Crystal  Symmetry  System  Theory  Remark  Result
HT-TiPtGe  Pnma  CB electrons  r2SCAN + spin-orbit coupling  The undoped crystal's own electrons and holes change the coefficient by 10 μV/K or more up to 10²⁰ per cm³ at 300 K, up to 10²¹ at 600 K and up to 10²¹ at 900 K, and the second set's often at heavier doping and lower temperature too. Those values, of which some even have their sign reversed, hang on the overlap, and on giving electrons and holes the same relaxation time. HSE06 gives these bands no gap  highest power factor over relaxation time (300 K) 6.2 ×10¹⁰ W/(m K² s); highest power factor over relaxation time (600 K) 9.4 ×10¹⁰ W/(m K² s); highest power factor over relaxation time (900 K) 4.5 ×10¹⁰ W/(m K² s)
Cu5 F12 Mn1  C2/m  -  PBEsol+U  -  highest polar longitudinal frequency 569 cm-1
Ga1 O1 Sb1 Sr1  P63mc  -  r2SCAN + spin-orbit coupling  -  undoped Seebeck coefficient with scattering by density of states (600 K) 775 μV/K; undoped Seebeck coefficient with scattering by density of states (900 K) 486 μV/K
N4 Ti3 W1  Pm-3m  -  DFT (r2SCAN)  has imaginary modes; without LO-TO splitting  highest zone-center phonon frequency 533 cm-1